Relaxed structures from a DFT study of these cases:
- a 2-atom Sb cluster on hydroxylated α-Al2O3(0001), with 15.3 bridging OH per nm²
- a single Sb adatom on hydroxylated α-Al2O3(0001), with 15.3 bridging OH per nm²
- a 3-atom Sb cluster on hydroxylated α-Al2O3(0001), with 15.3 bridging OH per nm²
- a 4-atom Sb cluster on hydroxylated α-Al2O3(0001), with 15.3 bridging OH per nm²
- a 5-atom Sb cluster on hydroxylated α-Al2O3(0001), with 15.3 bridging OH per nm²
- a 6-atom Sb cluster on hydroxylated α-Al2O3(0001), with 15.3 bridging OH per nm²

They can include metastable forms and reference structures, such as a clean host or a free molecule. Learned potentials proposed many of the starting structures, and made any amorphous part.

A slab (Al49H21O84Sb, net moment 1 μB), relaxed in r2SCAN+rVV10 with the first 35 atoms held:
155
Lattice="12.5758 0 0 -6.2879 10.891 0 0 0 26" pbc="T T F"
Al 0.001 0 2
Al 8.085 1.556 2
Al 3.594 3.112 2
Al -0.897 4.668 2
Al 7.187 6.224 2
Al 2.696 7.78 2
Al -1.796 9.336 2
O 11.002 0.59 2.137
O 1.299 1.069 2.137
O 3.871 1.453 2.137
O 6.511 2.146 2.137
O 9.383 2.625 2.137
O -0.621 3.009 2.137
O 2.019 3.702 2.137
O 4.892 4.181 2.137
O 7.464 4.565 2.137
O -2.472 5.258 2.137
O 0.401 5.737 2.137
O 2.972 6.121 2.137
O 5.612 6.814 2.137
O -4.091 7.293 2.137
O -1.519 7.677 2.137
O 1.121 8.369 2.137
O 3.994 8.848 2.137
O 6.565 9.233 2.137
O -3.37 9.925 2.137
O -0.498 10.404 2.137
O 2.074 10.788 2.137
Al 5.39 1.038 3.002
Al 0.899 2.594 3.002
Al 8.984 4.149 3.002
Al 4.492 5.705 3.002
Al 0.001 7.261 3.002
Al -4.49 8.817 3.002
Al 3.594 10.373 3.002
Al 2.698 0.519 3.278
Al 10.779 2.076 3.278
Al 6.288 3.631 3.279
Al 1.798 5.188 3.281
Al -2.693 6.743 3.279
Al 5.39 8.297 3.28
Al 0.899 9.854 3.28
O 4.276 0.065 4.28
O 6.788 0.558 4.276
O 9.6 0.932 4.282
O -0.216 1.621 4.279
O 2.296 2.114 4.279
O 5.105 2.487 4.278
O 7.867 3.178 4.276
O 10.383 3.671 4.278
O 0.612 4.042 4.28
O 3.377 4.733 4.28
O 5.889 5.228 4.277
O 8.698 5.6 4.277
O -1.113 6.289 4.279
O 1.399 6.782 4.279
O 4.208 7.157 4.279
O 6.971 7.845 4.279
O -3.092 8.339 4.277
O -0.282 8.711 4.278
O 2.481 9.401 4.281
O 4.992 9.898 4.281
O -4.773 10.268 4.277
Al 0.006 0 5.136
Al 8.08 1.555 5.149
Al 3.596 3.11 5.154
Al -0.899 4.67 5.154
Al 7.185 6.222 5.152
Al 2.697 7.778 5.155
Al -1.792 9.333 5.154
Al 5.385 1.036 5.614
Al 0.901 2.595 5.605
Al 8.976 4.158 5.605
Al 4.488 5.704 5.612
Al 0 7.26 5.614
Al -4.486 8.811 5.609
Al 3.591 10.375 5.615
O 9.184 2.521 6.447
O 6.559 9.448 6.449
O 8.362 0.121 6.465
O 11.195 0.49 6.488
O 1.108 0.963 6.471
O 3.865 1.675 6.464
O 6.692 2.03 6.466
O -0.621 3.215 6.473
O 2.204 3.591 6.464
O 4.705 4.073 6.464
O 7.459 4.788 6.46
O -2.284 5.144 6.46
O 0.215 5.624 6.467
O 2.972 6.346 6.465
O 5.795 6.7 6.467
O 8.3 7.184 6.463
O -1.519 7.898 6.463
O 1.307 8.257 6.468
O 3.811 8.747 6.469
O -3.186 9.812 6.466
O -0.681 10.297 6.465
Al 2.708 0.511 7.403
Al 10.74 2.094 7.357
Al 6.289 3.627 7.391
Al 1.802 5.185 7.394
Al -2.69 6.738 7.392
Al 5.388 8.286 7.394
Al 0.901 9.852 7.395
Al 8.062 1.572 7.724
Al 3.574 3.13 7.724
Al -0.917 4.685 7.732
Al 7.167 6.24 7.724
Al 2.672 7.799 7.728
Al -1.815 9.354 7.726
Al 6.293 10.863 7.683
H 0.463 2.157 8.546
O 6.946 0.442 8.614
O 9.624 1.121 8.563
O 2.42 2.007 8.585
O 5.112 2.651 8.565
O 7.662 3.097 8.618
O 10.527 3.545 8.57
H 8.413 3.715 8.64
O 0.627 4.202 8.563
O 3.172 4.65 8.627
O 6.037 5.11 8.605
O 8.707 5.764 8.566
O -1.322 6.204 8.628
O 1.546 6.664 8.606
O 4.215 7.332 8.574
O 6.763 7.765 8.62
O -2.945 8.221 8.601
O -0.275 8.878 8.57
O 2.273 9.32 8.629
O 5.156 9.796 8.615
O -4.761 10.431 8.561
O -2.216 10.877 8.623
H 4.82 0.606 8.658
O -0.316 1.557 8.66
H 3.927 5.261 8.657
H -0.571 6.82 8.66
H 7.517 8.378 8.656
H 3.024 9.936 8.665
H 6.413 4.833 9.444
H 1.913 6.385 9.448
H 7.329 0.17 9.451
H 9.757 1.396 9.483
H 2.676 1.759 9.477
H 5.276 2.881 9.479
H -1.853 3.316 9.494
H 0.776 4.409 9.487
H 8.877 6.004 9.476
H 4.379 7.586 9.482
H -2.584 7.956 9.45
H -0.112 9.131 9.478
H 5.545 9.52 9.452
H -4.681 10.673 9.491
Sb -0.47 1.448 10.838

A slab (Al49H21O84Sb, net moment 1 μB), relaxed in r2SCAN+rVV10 with the first 35 atoms held:
155
Lattice="12.5758 0 0 -6.2879 10.891 0 0 0 26" pbc="T T F"
Al 0.001 0 2
Al 8.085 1.556 2
Al 3.594 3.112 2
Al -0.897 4.668 2
Al 7.187 6.224 2
Al 2.696 7.78 2
Al -1.796 9.336 2
O 11.002 0.59 2.137
O 1.299 1.069 2.137
O 3.871 1.453 2.137
O 6.511 2.146 2.137
O 9.383 2.625 2.137
O -0.621 3.009 2.137
O 2.019 3.702 2.137
O 4.892 4.181 2.137
O 7.464 4.565 2.137
O -2.472 5.258 2.137
O 0.401 5.737 2.137
O 2.972 6.121 2.137
O 5.612 6.814 2.137
O -4.091 7.293 2.137
O -1.519 7.677 2.137
O 1.121 8.369 2.137
O 3.994 8.848 2.137
O 6.565 9.233 2.137
O -3.37 9.925 2.137
O -0.498 10.404 2.137
O 2.074 10.788 2.137
Al 5.39 1.038 3.002
Al 0.899 2.594 3.002
Al 8.984 4.149 3.002
Al 4.492 5.705 3.002
Al 0.001 7.261 3.002
Al -4.49 8.817 3.002
Al 3.594 10.373 3.002
Al 2.695 0.519 3.279
Al 10.778 2.076 3.281
Al 6.29 3.631 3.282
Al 1.798 5.187 3.281
Al -2.695 6.742 3.282
Al 5.39 8.298 3.283
Al 0.902 9.853 3.28
O 4.279 0.062 4.28
O 6.79 0.556 4.279
O 9.594 0.934 4.28
O -0.22 1.625 4.278
O 2.299 2.113 4.275
O 5.106 2.485 4.281
O 7.866 3.18 4.281
O 10.379 3.673 4.279
O 0.613 4.044 4.278
O 3.381 4.729 4.279
O 5.893 5.225 4.283
O 8.696 5.602 4.281
O -1.112 6.289 4.279
O 1.404 6.779 4.276
O 4.21 7.153 4.281
O 6.969 7.849 4.283
O -3.092 8.343 4.278
O -0.277 8.711 4.276
O 2.481 9.399 4.28
O 4.991 9.896 4.278
O -4.773 10.269 4.282
Al 3.594 3.108 5.149
Al -1.788 9.331 5.138
Al 12.57 0.003 5.151
Al 8.086 1.558 5.156
Al -0.902 4.67 5.152
Al 7.186 6.23 5.16
Al 2.701 7.776 5.156
Al 5.398 1.028 5.606
Al 0.887 2.603 5.604
Al 8.978 4.157 5.614
Al 4.5 5.698 5.614
Al 0.011 7.252 5.609
Al -4.494 8.826 5.617
Al 3.59 10.371 5.614
O 1.101 0.969 6.443
O -1.518 7.898 6.443
O 8.361 0.105 6.47
O 11.176 0.489 6.47
O 3.872 1.648 6.468
O 6.697 2.021 6.464
O 9.183 2.526 6.468
O -0.632 3.247 6.462
O 2.21 3.575 6.459
O 4.709 4.061 6.475
O 7.461 4.787 6.479
O -2.292 5.158 6.47
O 0.228 5.623 6.46
O 2.981 6.316 6.468
O 5.8 6.698 6.476
O 8.302 7.196 6.459
O 1.317 8.233 6.466
O 3.809 8.737 6.466
O 6.56 9.476 6.466
O -3.171 9.826 6.482
O -0.675 10.291 6.474
Al 2.655 0.52 7.356
Al 10.766 2.106 7.384
Al 6.3 3.619 7.385
Al 1.809 5.157 7.395
Al -2.693 6.765 7.4
Al 5.398 8.321 7.387
Al 0.931 9.816 7.407
Al -0.018 0.053 7.729
Al 8.07 1.53 7.733
Al 3.575 3.083 7.723
Al -0.902 4.713 7.721
Al 7.199 6.254 7.736
Al 2.702 7.737 7.732
Al -1.773 9.31 7.691
H 4.964 0.597 8.545
O 6.932 0.411 8.594
O 9.618 1.25 8.625
O -0.427 1.592 8.592
O 2.443 1.963 8.566
H 0.318 2.216 8.628
O 5.131 2.647 8.556
O 7.633 3.062 8.627
O 10.463 3.648 8.6
O 0.619 4.192 8.565
O 3.165 4.586 8.645
O 6.018 5.151 8.632
O 8.725 5.908 8.634
O -1.301 6.236 8.599
O 1.574 6.621 8.606
O 4.252 7.45 8.623
O 6.769 7.799 8.588
O -2.938 8.275 8.586
O -0.253 8.853 8.559
O 2.278 9.259 8.626
O 5.087 9.863 8.61
O -4.762 10.459 8.562
O 4.186 0 8.656
H 8.48 3.522 8.679
H 3.989 5.086 8.668
H -0.563 6.866 8.651
H 7.529 8.4 8.659
H 3.119 9.727 8.683
H 10.035 0.444 8.94
H 9.151 5.089 8.905
H 4.693 6.663 8.951
H -1.846 3.264 9.441
H -2.705 7.915 9.446
H 5.367 9.486 9.45
H 7.175 0.195 9.499
H 2.624 1.731 9.493
H 5.292 2.793 9.488
H 0.78 4.428 9.479
H 6.394 4.882 9.476
H 1.91 6.399 9.477
H -0.174 9.09 9.491
H -4.61 10.702 9.489
Sb -2.272 10.777 10.837

A slab (Al49H21O84Sb, net moment 1 μB), relaxed in PBEsol with the first 35 atoms held:
155
Lattice="12.5758 0 0 -6.2879 10.891 0 0 0 26" pbc="T T F"
Al 0.001 0 2
Al 8.085 1.556 2
Al 3.594 3.112 2
Al -0.897 4.668 2
Al 7.187 6.224 2
Al 2.696 7.78 2
Al -1.796 9.336 2
O 11.002 0.59 2.137
O 1.299 1.069 2.137
O 3.871 1.453 2.137
O 6.511 2.146 2.137
O 9.383 2.625 2.137
O -0.621 3.009 2.137
O 2.019 3.702 2.137
O 4.892 4.181 2.137
O 7.464 4.565 2.137
O -2.472 5.258 2.137
O 0.401 5.737 2.137
O 2.972 6.121 2.137
O 5.612 6.814 2.137
O -4.091 7.293 2.137
O -1.519 7.677 2.137
O 1.121 8.369 2.137
O 3.994 8.848 2.137
O 6.565 9.233 2.137
O -3.37 9.925 2.137
O -0.498 10.404 2.137
O 2.074 10.788 2.137
Al 5.39 1.038 3.002
Al 0.899 2.594 3.002
Al 8.984 4.149 3.002
Al 4.492 5.705 3.002
Al 0.001 7.261 3.002
Al -4.49 8.817 3.002
Al 3.594 10.373 3.002
Al 2.698 0.519 3.291
Al 10.778 2.076 3.291
Al 6.288 3.631 3.292
Al 1.797 5.188 3.294
Al -2.693 6.743 3.292
Al 5.39 8.297 3.293
Al 0.899 9.854 3.294
O 4.274 0.066 4.291
O 6.787 0.556 4.287
O 9.602 0.932 4.292
O -0.218 1.623 4.289
O 2.295 2.112 4.288
O 5.107 2.488 4.288
O 7.865 3.179 4.286
O 10.382 3.669 4.288
O 0.615 4.042 4.29
O 3.376 4.735 4.29
O 5.888 5.225 4.287
O 8.701 5.601 4.287
O -1.114 6.29 4.289
O 1.398 6.78 4.29
O 4.21 7.157 4.289
O 6.97 7.846 4.289
O -3.093 8.337 4.288
O -0.279 8.711 4.288
O 2.479 9.403 4.292
O 4.99 9.896 4.29
O -4.769 10.268 4.286
Al 0.006 0 5.146
Al 8.08 1.555 5.164
Al 3.595 3.11 5.167
Al -0.899 4.669 5.169
Al 7.185 6.222 5.166
Al 2.697 7.778 5.168
Al -1.792 9.333 5.168
Al 5.384 1.036 5.627
Al 0.9 2.595 5.618
Al 8.976 4.157 5.618
Al 4.488 5.704 5.625
Al -0.001 7.259 5.627
Al -4.486 8.81 5.621
Al 3.591 10.375 5.628
O 8.362 0.122 6.484
O 11.196 0.49 6.505
O 1.11 0.961 6.487
O 3.863 1.676 6.484
O 6.692 2.029 6.487
O 9.183 2.521 6.467
O -0.621 3.217 6.49
O 2.204 3.59 6.484
O 4.705 4.073 6.483
O 7.459 4.79 6.478
O -2.284 5.142 6.482
O 0.214 5.624 6.487
O 2.973 6.347 6.484
O 5.795 6.699 6.487
O 8.3 7.183 6.482
O -1.52 7.9 6.481
O 1.307 8.256 6.489
O 3.811 8.747 6.489
O 6.557 9.447 6.466
O -3.188 9.811 6.488
O -0.682 10.297 6.485
Al 2.706 0.511 7.427
Al 10.74 2.094 7.38
Al 6.289 3.626 7.411
Al 1.802 5.185 7.414
Al -2.69 6.738 7.412
Al 5.388 8.285 7.415
Al 0.9 9.852 7.415
Al 6.292 10.861 7.705
Al 8.061 1.573 7.756
Al 3.573 3.131 7.752
Al -0.919 4.684 7.763
Al 7.165 6.241 7.752
Al 2.67 7.8 7.756
Al -1.818 9.356 7.755
O 9.63 1.106 8.593
O 2.406 2.008 8.617
H 0.496 2.173 8.574
O 5.114 2.634 8.594
O 10.519 3.54 8.607
O 0.632 4.185 8.591
O 6.032 5.105 8.642
O 8.71 5.748 8.595
O 1.541 6.659 8.643
O 4.217 7.318 8.604
O -2.951 8.216 8.638
O -0.273 8.863 8.599
O -4.762 10.419 8.597
O 6.942 0.437 8.652
H 4.834 0.628 8.677
O -0.303 1.567 8.676
O 7.666 3.107 8.651
H 8.432 3.731 8.659
O 3.177 4.659 8.66
H 3.946 5.278 8.678
O -1.318 6.213 8.662
H -0.553 6.837 8.681
O 6.767 7.774 8.653
H 7.534 8.396 8.677
O 2.278 9.33 8.662
O 5.151 9.793 8.651
H 3.041 9.955 8.681
O -2.212 10.888 8.655
H 7.381 0.126 9.462
H 9.789 1.396 9.52
H 2.697 1.728 9.501
H 5.281 2.902 9.508
H -1.829 3.275 9.531
H 0.78 4.418 9.518
H 6.464 4.789 9.453
H 8.882 6.025 9.505
H 1.964 6.341 9.458
H 4.384 7.61 9.511
H -2.533 7.915 9.461
H -0.109 9.155 9.507
H 5.591 9.494 9.468
H -4.719 10.708 9.531
Sb -0.499 1.427 10.834

A slab (Al49H21O84Sb, net moment 1 μB), relaxed in rev-vdW-DF2 with the first 35 atoms held:
155
Lattice="12.5758 0 0 -6.2879 10.891 0 0 0 26" pbc="T T F"
Al 0.001 0 2
Al 8.085 1.556 2
Al 3.594 3.112 2
Al -0.897 4.668 2
Al 7.187 6.224 2
Al 2.696 7.78 2
Al -1.796 9.336 2
O 11.002 0.59 2.137
O 1.299 1.069 2.137
O 3.871 1.453 2.137
O 6.511 2.146 2.137
O 9.383 2.625 2.137
O -0.621 3.009 2.137
O 2.019 3.702 2.137
O 4.892 4.181 2.137
O 7.464 4.565 2.137
O -2.472 5.258 2.137
O 0.401 5.737 2.137
O 2.972 6.121 2.137
O 5.612 6.814 2.137
O -4.091 7.293 2.137
O -1.519 7.677 2.137
O 1.121 8.369 2.137
O 3.994 8.848 2.137
O 6.565 9.233 2.137
O -3.37 9.925 2.137
O -0.498 10.404 2.137
O 2.074 10.788 2.137
Al 5.39 1.038 3.002
Al 0.899 2.594 3.002
Al 8.984 4.149 3.002
Al 4.492 5.705 3.002
Al 0.001 7.261 3.002
Al -4.49 8.817 3.002
Al 3.594 10.373 3.002
Al 2.698 0.519 3.299
Al 10.778 2.076 3.298
Al 6.288 3.631 3.299
Al 1.797 5.188 3.301
Al -2.693 6.743 3.299
Al 5.39 8.297 3.3
Al 0.899 9.854 3.301
O 4.274 0.065 4.3
O 6.789 0.556 4.295
O 9.602 0.934 4.302
O -0.219 1.622 4.299
O 2.296 2.111 4.298
O 5.106 2.489 4.297
O 7.865 3.178 4.295
O 10.384 3.668 4.297
O 0.614 4.043 4.3
O 3.375 4.733 4.299
O 5.89 5.225 4.296
O 8.699 5.602 4.296
O -1.115 6.289 4.298
O 1.4 6.78 4.299
O 4.209 7.159 4.298
O 6.969 7.845 4.298
O -3.091 8.337 4.296
O -0.281 8.712 4.298
O 2.479 9.401 4.301
O 4.992 9.896 4.3
O -4.771 10.27 4.296
Al 0.006 0 5.163
Al 8.08 1.555 5.177
Al 3.595 3.11 5.182
Al -0.899 4.669 5.183
Al 7.185 6.222 5.181
Al 2.696 7.778 5.183
Al -1.792 9.333 5.182
Al 5.385 1.035 5.642
Al 0.9 2.595 5.634
Al 8.976 4.158 5.634
Al 4.488 5.703 5.64
Al -0.001 7.259 5.643
Al -4.486 8.811 5.637
Al 3.59 10.374 5.643
O 8.361 0.12 6.505
O 11.193 0.491 6.527
O 1.111 0.963 6.51
O 3.864 1.674 6.504
O 6.691 2.03 6.507
O 9.185 2.522 6.486
O -0.621 3.214 6.514
O 2.203 3.591 6.504
O 4.707 4.073 6.504
O 7.459 4.787 6.5
O -2.285 5.143 6.501
O 0.216 5.624 6.507
O 2.972 6.345 6.506
O 5.794 6.699 6.507
O 8.301 7.184 6.503
O -1.52 7.897 6.503
O 1.306 8.257 6.51
O 3.812 8.747 6.509
O 6.557 9.446 6.488
O -3.187 9.812 6.506
O -0.68 10.297 6.505
Al 10.74 2.093 7.406
Al 6.29 3.626 7.438
Al 1.802 5.184 7.441
Al -2.69 6.738 7.439
Al 5.388 8.285 7.441
Al 0.901 9.851 7.443
Al 2.708 0.51 7.451
Al 6.291 10.863 7.735
Al 8.061 1.572 7.778
Al 3.574 3.13 7.778
Al -0.917 4.685 7.786
Al 7.166 6.241 7.778
Al 2.671 7.8 7.782
Al -1.816 9.354 7.78
O 9.626 1.108 8.623
O 2.408 2.009 8.643
H 0.482 2.171 8.617
O 5.114 2.637 8.624
O 10.515 3.545 8.629
O 0.63 4.188 8.621
O 8.71 5.751 8.625
O 4.217 7.319 8.634
O -0.272 8.864 8.629
O -4.76 10.421 8.621
O 6.935 0.442 8.676
H 4.834 0.62 8.72
O -0.308 1.562 8.718
O 7.668 3.103 8.68
H 8.428 3.728 8.7
O 3.177 4.656 8.689
O 6.026 5.111 8.666
H 3.943 5.274 8.719
O -1.317 6.21 8.691
O 1.534 6.664 8.667
H -0.556 6.833 8.722
O 6.769 7.771 8.682
O -2.957 8.221 8.662
H 7.532 8.392 8.716
O 2.28 9.327 8.692
O 5.145 9.796 8.676
H 3.04 9.951 8.725
O -2.21 10.883 8.686
H 7.33 0.162 9.517
H 2.674 1.754 9.543
H 5.279 2.877 9.546
H 6.413 4.825 9.509
H 8.88 6 9.544
H 1.914 6.377 9.513
H 4.383 7.582 9.549
H -2.584 7.949 9.516
H -0.11 9.127 9.545
H 5.546 9.514 9.517
H 9.763 1.389 9.553
H -1.851 3.309 9.561
H 0.778 4.405 9.553
H -4.685 10.675 9.561
Sb -0.48 1.442 10.914

A slab (Al49H21O84Sb2), relaxed in r2SCAN+rVV10 with the first 35 atoms held:
156
Lattice="12.5758 0 0 -6.2879 10.891 0 0 0 26" pbc="T T F"
Al 0.001 0 2
Al 8.085 1.556 2
Al 3.594 3.112 2
Al -0.897 4.668 2
Al 7.187 6.224 2
Al 2.696 7.78 2
Al -1.796 9.336 2
O 11.002 0.59 2.137
O 1.299 1.069 2.137
O 3.871 1.453 2.137
O 6.511 2.146 2.137
O 9.383 2.625 2.137
O -0.621 3.009 2.137
O 2.019 3.702 2.137
O 4.892 4.181 2.137
O 7.464 4.565 2.137
O -2.472 5.258 2.137
O 0.401 5.737 2.137
O 2.972 6.121 2.137
O 5.612 6.814 2.137
O -4.091 7.293 2.137
O -1.519 7.677 2.137
O 1.121 8.369 2.137
O 3.994 8.848 2.137
O 6.565 9.233 2.137
O -3.37 9.925 2.137
O -0.498 10.404 2.137
O 2.074 10.788 2.137
Al 5.39 1.038 3.002
Al 0.899 2.594 3.002
Al 8.984 4.149 3.002
Al 4.492 5.705 3.002
Al 0.001 7.261 3.002
Al -4.49 8.817 3.002
Al 3.594 10.373 3.002
Al 2.695 0.519 3.281
Al 10.781 2.075 3.28
Al 6.288 3.632 3.28
Al 1.797 5.187 3.281
Al -2.694 6.743 3.281
Al 5.39 8.298 3.281
Al 0.899 9.853 3.281
O 4.276 0.065 4.281
O 6.788 0.561 4.28
O 9.598 0.933 4.279
O -0.215 1.62 4.28
O 2.298 2.115 4.277
O 5.107 2.488 4.28
O 7.868 3.176 4.281
O 10.381 3.671 4.279
O 0.614 4.044 4.278
O 3.376 4.733 4.278
O 5.891 5.227 4.276
O 8.698 5.599 4.279
O -1.115 6.288 4.28
O 1.398 6.783 4.277
O 4.206 7.156 4.277
O 6.972 7.845 4.279
O -3.092 8.339 4.278
O -0.284 8.713 4.279
O 2.479 9.401 4.28
O 4.992 9.895 4.277
O -4.774 10.267 4.278
Al 8.087 1.555 5.145
Al 3.593 3.111 5.15
Al -0.896 4.667 5.152
Al 7.186 6.223 5.15
Al 2.695 7.778 5.151
Al -1.795 9.334 5.153
Al -6.285 10.889 5.151
Al 5.386 1.039 5.613
Al 0.896 2.593 5.611
Al 8.98 4.152 5.609
Al 4.488 5.708 5.609
Al -0.004 7.261 5.612
Al -4.493 8.816 5.612
Al 3.594 10.371 5.609
O 8.358 0.12 6.458
O 11.188 0.477 6.465
O 1.113 0.963 6.466
O 3.869 1.676 6.465
O 6.696 2.037 6.482
O 9.195 2.521 6.47
O -0.623 3.233 6.462
O 2.201 3.588 6.466
O 4.699 4.074 6.455
O 7.461 4.781 6.465
O -2.289 5.144 6.469
O 0.213 5.631 6.465
O 2.969 6.345 6.461
O 5.799 6.705 6.457
O 8.299 7.184 6.466
O -1.52 7.901 6.465
O 1.304 8.257 6.467
O 3.806 8.743 6.465
O 6.564 9.456 6.463
O -3.185 9.812 6.468
O -0.683 10.302 6.468
Al 2.697 0.516 7.39
Al 10.789 2.073 7.385
Al 6.269 3.637 7.383
Al 1.798 5.184 7.386
Al -2.693 6.74 7.391
Al 5.391 8.295 7.386
Al 0.898 9.85 7.384
Al 12.556 0.018 7.723
Al 8.075 1.56 7.707
Al 3.568 3.129 7.72
Al -0.919 4.688 7.723
Al 7.165 6.244 7.721
Al 2.672 7.797 7.723
Al -1.819 9.354 7.725
O 6.954 0.452 8.622
O 9.614 1.094 8.554
O -0.422 1.54 8.625
O 2.447 1.998 8.609
O 5.114 2.669 8.577
O 7.699 3.109 8.635
O -2.047 3.553 8.607
H 8.441 3.748 8.595
O 0.621 4.21 8.566
O 3.169 4.653 8.62
O 6.023 5.115 8.566
H 3.923 5.267 8.64
O 8.705 5.758 8.563
O -1.321 6.207 8.627
O 1.547 6.665 8.608
O 4.214 7.324 8.563
O 6.761 7.762 8.625
O -2.945 8.219 8.607
O -0.276 8.886 8.569
O 2.272 9.323 8.622
O 5.14 9.777 8.606
H 3.032 9.928 8.642
O -4.768 10.433 8.567
O -2.221 10.875 8.629
H 4.816 0.603 8.666
H 0.332 2.154 8.653
H -0.568 6.821 8.655
H 7.514 8.377 8.654
H 7.367 0.13 9.428
H 2.834 1.723 9.443
H -1.665 3.269 9.441
H 1.938 6.382 9.438
H -2.569 7.938 9.444
H 5.526 9.492 9.438
H 9.8 1.294 9.471
H 5.224 2.971 9.484
H 0.789 4.463 9.473
H 6.254 4.915 9.48
H 8.851 5.988 9.481
H 4.387 7.556 9.475
H -0.116 9.14 9.477
H -4.6 10.684 9.474
Sb 7.715 2.809 11.233
Sb 6.04 4.373 12.237

A slab (Al49H21O84Sb2), relaxed in r2SCAN+rVV10 with the first 35 atoms held:
156
Lattice="12.5758 0 0 -6.2879 10.891 0 0 0 26" pbc="T T F"
Al 0.001 0 2
Al 8.085 1.556 2
Al 3.594 3.112 2
Al -0.897 4.668 2
Al 7.187 6.224 2
Al 2.696 7.78 2
Al -1.796 9.336 2
O 11.002 0.59 2.137
O 1.299 1.069 2.137
O 3.871 1.453 2.137
O 6.511 2.146 2.137
O 9.383 2.625 2.137
O -0.621 3.009 2.137
O 2.019 3.702 2.137
O 4.892 4.181 2.137
O 7.464 4.565 2.137
O -2.472 5.258 2.137
O 0.401 5.737 2.137
O 2.972 6.121 2.137
O 5.612 6.814 2.137
O -4.091 7.293 2.137
O -1.519 7.677 2.137
O 1.121 8.369 2.137
O 3.994 8.848 2.137
O 6.565 9.233 2.137
O -3.37 9.925 2.137
O -0.498 10.404 2.137
O 2.074 10.788 2.137
Al 5.39 1.038 3.002
Al 0.899 2.594 3.002
Al 8.984 4.149 3.002
Al 4.492 5.705 3.002
Al 0.001 7.261 3.002
Al -4.49 8.817 3.002
Al 3.594 10.373 3.002
Al 2.695 0.519 3.282
Al 10.782 2.075 3.28
Al 6.287 3.633 3.28
Al 1.798 5.187 3.281
Al -2.694 6.742 3.28
Al 5.39 8.299 3.281
Al 0.899 9.853 3.28
O 4.276 0.065 4.281
O 6.786 0.561 4.28
O 9.596 0.932 4.278
O -0.214 1.62 4.28
O 2.301 2.114 4.279
O 5.105 2.487 4.281
O 7.868 3.178 4.278
O 10.383 3.67 4.276
O 0.617 4.042 4.278
O 3.377 4.735 4.279
O 5.891 5.229 4.277
O 8.7 5.6 4.279
O -1.113 6.286 4.281
O 1.398 6.784 4.277
O 4.207 7.158 4.277
O 6.972 7.845 4.279
O -3.092 8.338 4.277
O -0.285 8.712 4.279
O 2.477 9.402 4.281
O 4.991 9.895 4.277
O -4.774 10.267 4.279
Al 8.085 1.558 5.139
Al -1.797 9.333 5.148
Al 3.593 3.115 5.158
Al -0.892 4.661 5.152
Al 7.186 6.224 5.153
Al 2.696 7.779 5.153
Al -6.286 10.889 5.152
Al 5.387 1.04 5.609
Al 0.904 2.59 5.615
Al 8.984 4.153 5.604
Al 4.488 5.713 5.612
Al -0.001 7.254 5.61
Al -4.497 8.815 5.612
Al 3.59 10.374 5.611
O 8.345 0.124 6.461
O 11.187 0.479 6.463
O 1.119 0.961 6.47
O 3.88 1.664 6.477
O 6.694 2.047 6.476
O 9.2 2.519 6.456
O -0.619 3.228 6.463
O 2.213 3.578 6.471
O 4.702 4.077 6.455
O 7.467 4.793 6.46
O -2.284 5.136 6.466
O 0.22 5.625 6.466
O 2.97 6.351 6.463
O 5.798 6.712 6.46
O 8.302 7.185 6.467
O -1.523 7.89 6.462
O 1.299 8.258 6.465
O 3.8 8.749 6.467
O 6.562 9.457 6.463
O -3.188 9.805 6.469
O -0.694 10.299 6.472
Al 2.702 0.511 7.397
Al 10.788 2.068 7.392
Al 6.282 3.67 7.379
Al 1.812 5.177 7.388
Al -2.692 6.718 7.388
Al 5.385 8.302 7.392
Al 0.885 9.852 7.377
Al 12.558 0.02 7.723
Al 8.083 1.578 7.69
Al 3.604 3.118 7.74
Al -0.907 4.675 7.724
Al 7.17 6.261 7.729
Al 2.663 7.81 7.727
Al -1.838 9.309 7.715
O 9.599 1.092 8.547
O 6.877 0.514 8.607
O -0.42 1.54 8.625
O 2.486 1.983 8.622
O 5.162 2.775 8.632
O 7.714 3.122 8.61
O -2.049 3.551 8.598
H 8.468 3.745 8.585
O 0.634 4.2 8.565
O 3.18 4.652 8.611
O 6.014 5.145 8.553
H 3.937 5.262 8.64
O 8.705 5.747 8.563
O -1.315 6.195 8.626
O 1.547 6.666 8.61
H -0.557 6.802 8.649
O 4.202 7.345 8.574
O 6.761 7.775 8.629
O -2.954 8.185 8.606
O -0.28 8.892 8.559
O 2.242 9.347 8.616
O 5.136 9.787 8.602
O -4.766 10.433 8.571
H 4.892 0.378 8.705
H 0.324 2.165 8.655
H 7.505 8.4 8.658
H 2.993 9.963 8.657
O -2.24 10.807 8.658
H 5.556 1.908 8.779
H 1.941 6.382 9.438
H -2.575 7.917 9.446
H 5.501 9.52 9.448
H 7.234 0.275 9.472
H 9.72 1.295 9.478
H 2.867 1.734 9.467
H -1.716 3.269 9.454
H 0.802 4.439 9.475
H 6.172 4.856 9.454
H 8.867 5.987 9.475
H 4.368 7.597 9.481
H -0.082 9.071 9.478
H -4.609 10.696 9.477
Sb 7.453 3.093 11.274
Sb 8.568 1.062 12.213
